First-principles data

At the LDA on r2SCAN+rVV10 geometries level, a free-standing (001) film of 6 cation layers cut from monoclinic (P21/c) Hf0.5Zr0.5O2 (Hf and Zr in alternate planes, 2×1 cell, bare, doped with 1 La for Hf and 1 F for O per 53 Å² cell, dopants in the outermost cation layer at the face with the lower vacuum level before doping) (remark: not checked against measurements) shows a solution energy (taking up hexagonal La2O3 and HF and giving off monoclinic HfO2 and H2O) of -2.891 eV per La and a change on doping in the vacuum-level step (face with the higher vacuum level before doping minus face with the lower vacuum level before doping) of 0.89 eV.

According to one-shot HSE06 on r2SCAN+rVV10 orbitals and geometries, a vacuum-separated HfO2 (111) slab containing 6 cation planes and constructed from the non-centrosymmetric orthorhombic structure (space group Pca2_1) (polar axis along c, 1×2 cell of 90 Å² with 2 La on Hf sites in the middle layers, 1 O vacancy, and 2 each of OH⁻ added on the positive face and H⁺ on the negative face) (remark: not checked against measurements) has a solution energy (taking up hexagonal La2O3 and giving off monoclinic HfO2) of 0.694 eV per La.